Computed values

Pb5CdSe6 (C2/m, monoclinic), (010) slab, d_slab = 6.4 Å; optPBE-vdW (remark: doubtful: it includes the strain energy of another functional's geometry); surface energy σ: 0.6 J m⁻²
In3PAs2 (P-3m1, trigonal), neutral arsenic self-interstitial (As_i), relative to the pure elements, supercell of 24 atoms; GGA-PBEsol (remark: doubtful: a label or description may not fit the structure that was computed); E_f: 1.3 eV
6R-tantalum disulfide, substitutional fluorine on the sulfur site (FS) (site 4 of 4), sublattice concentration 1/16; rVV10; substitution energy: -1.7 eV
Pb5CdS6 (C2/m, monoclinic), (010) slab, d_slab = 12.3 Å; HSE; calculated min. direct gap: 2.002 eV
Sc3Te2Se2 (C2/m); r²SCAN-L (remark: doubtful: it includes the strain energy of another functional's geometry); E_form: -1.6 eV per atom
Pd3Nb6S16Br2 (P1, triclinic), far configuration; r²SCAN; DOS within ~0.4 eV of EF: 0.214 states/eV per atom
Zr2NiPdBi2 (Pmm2, orthorhombic); r²SCAN+D3(BJ); volume: 23 Å^3/atom
BaMg2Ga6 (Immm, orthorhombic), (100) slab, d_slab = 8.6 Å; r²SCAN+SOC (remark: doubtful: it includes the strain energy of another functional's geometry); surface energy σ: 0.8 J m⁻²
HfZrTaTe6 (Cm, monoclinic); HSE06+D3(BJ); DOS within ~0.4 eV of EF: 0.355 states/eV per atom; ΔE_mix vs. C2/m Hf2TaTe6 and C2/m Zr2TaTe6: -0.223 meV atom⁻¹
YGaSe2 (R-3m, rhombohedral), (11-20) slab, d_slab = 10.1 Å; HSE; mean nearest-neighbour distance: 2.826 angstrom; slab thickness between the outermost nuclei: 8.246 angstrom; shortest interatomic contact: 2.732 angstrom
NbNi2 (I4/mmm, tetragonal), (001) slab, d_slab = 15.6 Å; HSE; WF: 5.3 eV
Y3Pt2AuZn3 (P31m, trigonal), substitutional manganese on the platinum site (MnPt), sublattice concentration 1/6; r²SCAN+rVV10; substitution energy: 3.0 eV
Hf5Ti2C7 (P-1), O substituting for C (site 2 of 4), 1 in 14; GGA-PBEsol; DOS within ~0.4 eV of EF: 0.172 states/eV per atom
Cu4Zn3Al2 (P-3m1, trigonal), (10-10) slab, d_slab = 3.6 Å; HSE (remark: doubtful: it includes the strain energy of another functional's geometry); surface energy σ: 1.3 J m⁻²
Ca3Ni2Ga4 (C2/m, monoclinic), (010) slab, d_slab = 6.4 Å; DFT-LDA (remark: doubtful: it includes the strain energy of another functional's geometry); surface energy σ: 1.1 J m⁻²
PbCdSn2Te2Se2 (Pmmm, orthorhombic); PET-OMat-S (machine-learned potential) (remark: doubtful: the cell and its end members may not have kept one structure); ΔE_mix vs. Pmmm PbCdSn2Se4 and Pmmm PbCdSn2Te4: 36.23 meV atom⁻¹
Ca3Ag2Zn (Cmmm, orthorhombic); PET-OMat-S (machine-learned potential) (remark: without LO-TO splitting); highest-frequency Γ mode without LO–TO splitting: 167 cm-1
WV2O6 (P42/mnm, tetragonal), (001) slab, d_slab = 12.9 Å; GGA-PBEsol; mean nearest-neighbour distance: 1.883 angstrom; slab thickness between the outermost nuclei: 11.31 angstrom; shortest interatomic contact: 1.815 angstrom
HfSnS2Te2 (P3m1, trigonal), neutral tin-site vacancy (VSn) (next to 6 S), relative to the pure elements, supercell of 36 atoms; DFT-LDA (remark: doubtful: it includes the strain energy of another functional's geometry); E_f: 6.0 eV
Mg3Hf3Zr (P63/m, hexagonal), neutral magnesium-site vacancy (VMg), relative to the pure elements, supercell of 28 atoms; r²SCAN; E_f: 1.9 eV
In4AlP3SbAs (Cm); MACE-MPA-0 (machine-learned potential); speed of sound (longitudinal, polycrystalline): 4.537 km s⁻¹; shear sound speed (polycrystalline): 2.357 km s⁻¹; Debye temperature from elastic constants: 260.3 K
Ca2Ni3O8 (C2/m, monoclinic); HSE; average distance between Ca and its 6 nearest neighbours: 2.327 angstrom
TiCu8 (I4/mmm, tetragonal), (110) slab, d_slab = 10.9 Å; PBEsol+DMFT; largest screened d-shell local moment in the paramagnetic phase: 0.354 μB; instantaneous d-shell moment (maximum over sites): 1.686 μB; quasiparticle mass enhancement: 1.137
VMo (Pm-3m, cubic), (110) slab, d_slab = 6.4 Å; GGA-PBEsol; WF: 4.8 eV